First-principles data

formula; case; functional; remark; full width at half maximum of the emission band at 0 K for electron capture at charge +3 [eV]
monoclinic HfO2; Br replacing O (BrO), O site, CN = 3 (Hf), d_avg = 2.08 Å, M = 0 μB (q = +3), 1 μB (q = +2); HISS; "it has rearranged away from the named sites; a lower electronic state was found; one charge is never the lowest (negative U); such values missed their lab check"; 0.73